compound & system & functional & remark & Rice-Wang change in work of separation per solute atom, solute at its most stable site on either fracture surface (negative if embrittling) [eV] \\
\hline
Ti substituting for Ni at the Σ5 (310)[001] symmetric tilt grain boundary in NiAl with the CsCl structure & area per solute atom of 0.78 nm² & PBEsol & not checked against measurements & -0.05 \\